DFT results

r2SCAN+rVV10 gives the reaction O-[C2H6ClSi]* + MoO2Cl2 → O-MoOCl2(O[C2H6ClSi])* at a full inhibitor layer of dichlorodimethylsilane (bound by SiMe2Cl2 + H* → SiC2H6Cl* + HCl; 2.8 per nm²) on OH-terminated amorphous SiO2 (4.1 OH nm⁻²) (1.45 nm² cell) (remark: one patch of a glass that a learned potential made; the slab has a lower form) a Bader atomic charge of the Si atom taking part in the reaction, at the transition state of 3.04 e and a Bader atomic charge of the Mo atom taking part in the reaction, at the transition state of 2.53 e.
r2SCAN+rVV10 gives the reaction [C2H3O2]* + Mo(NMe2)4 → NMe2* + [C2H3O2]Mo(NMe2)3 (Mo(NMe2)4 = tetrakis(dimethylamido)molybdenum) at a full inhibitor layer of acetic acid (bound by AcOH + NH2* → C2H3O2* + NH3; 4.3 per nm²) on amorphous Si3N4 with 4.3×10¹⁴ cm⁻² NH2 and 4.3×10¹⁴ cm⁻² NH (1.16 nm² cell) (remark: one patch of a glass that a learned potential made; the slab has a lower form) a Bader atomic charge of the Si atom taking part in the reaction, at the transition state of 3.13 e, a Bader atomic charge of the O atom taking part in the reaction, at the transition state of -1.43 e, a Bader atomic charge of the Mo atom taking part in the reaction, at the transition state of 2.13 e and a Bader atomic charge of the N atom taking part in the reaction, at the transition state of -1.17 e.